{"formula": "Sc6TeSSe", "sg": "Cm", "xc": "r²SCAN", "mean distance from Te to its 9 nearest neighbours [Å]": 3.055, "mean distance from S to its 9 nearest neighbours [Å]": 2.875}